DFT results

1. Mn$_6$Co$_5$Ni (Immm): HSE06 hybrid DFT DOS near E$_F$ (about ±0.4 eV) 0.661 states/eV per atom, DOS spin polarization near E$_F$ -66.44 %, highest spin moment of any atom 3.624 Bohr magnetons
2. La$_6$Pd$_9$Au$_3$SiSb$_{11}$ (C222): DFT (PBEsol) DOS near E$_F$ (about ±0.4 eV) 0.371 states/eV per atom